Within r2SCAN, Ca on Y's site next to interstitial H in cubic Y2O3 (space group Ia-3) (charge 0, C1 symmetry, atom: the defect's H, with 1 O, 2 Y and 1 Ca as neighbours) is found to have a H···O distance to the nearest acceptor that the O–H bond points toward of 2 Å, a donor–acceptor distance d(O···O) for the closest acceptor faced by O–H of 2.81 Å and a donor–hydrogen–acceptor angle for O–H and the nearest acceptor it faces (O) of 137 degrees.